First-principles data

According to r2SCAN+rVV10, a substrate-free HfO₂ film with a thickness of 6 cation layers, cut parallel to the (110) plane of the polar Pca21 crystal (uncapped clean surfaces, c-axis polar) (remark: not checked against measurements) has a mean cation Bader charge in cation layer 1 (counted from the surface, mean of both faces) of 2.58 e, a mean cation Bader charge in cation layer 2 (counted from the surface, mean of both faces) of 2.65 e and a mean cation Bader charge in cation layer 3 (counted from the surface, mean of both faces) of 2.66 e.
According to r2SCAN+rVV10, a substrate-free Hf₀.₅Zr₀.₅O₂ film with a thickness of 6 cation layers, cut parallel to the (001) plane of the polar Pca21 crystal (polar c axis, alternating Hf and Zr planes, 1 H₂O adsorbed on each surface per 26 Å² cell, surfaces labeled by the as-cut polarization) (remark: not checked against measurements; the film left that phase as it relaxed, and what it became depends on the search) has a mean cation Bader charge in cation layer 1 (counted from the polarization's positive face) of 2.64 e, a mean cation Bader charge in cation layer 2 (counted from the polarization's positive face) of 2.66 e, a mean cation Bader charge in cation layer 3 (counted from the polarization's positive face) of 2.66 e, a mean cation Bader charge in cation layer 4 (counted from the polarization's positive face) of 2.66 e, a mean cation Bader charge in cation layer 5 (counted from the polarization's positive face) of 2.66 e and a mean cation Bader charge in cation layer 6 (counted from the polarization's positive face) of 2.64 e.
At the r2SCAN+rVV10 level, a (111) slab in vacuum with 2 cation layers cleaved from bulk cubic ZrO₂ (space group P-43m) (without adsorbed species) (remark: not checked against measurements; the film left that phase as it relaxed, and what it became depends on the search) shows a mean cation Bader charge in cation layer 1 (counted from the surface, mean of both faces) of 2.68 e.
According to r2SCAN+rVV10, a free-standing (0001) film of 10 cation layers cut from wurtzite (P63mc) GaN (2×2 cell, with 3 × (OH⁻ added on the positive face and H⁺ added on the negative face) per 35 Å² cell) (remark: not checked against measurements) has a mean cation Bader charge in cation layer 1 (counted from the polarization's positive face) of 1.69 e, a mean cation Bader charge in cation layer 2 (counted from the polarization's positive face) of 1.62 e, a mean cation Bader charge in cation layer 3 (counted from the polarization's positive face) of 1.62 e, a mean cation Bader charge in cation layer 4 (counted from the polarization's positive face) of 1.62 e, a mean cation Bader charge in cation layer 5 (counted from the polarization's positive face) of 1.62 e and a mean cation Bader charge in cation layer 6 (counted from the polarization's positive face) of 1.62 e.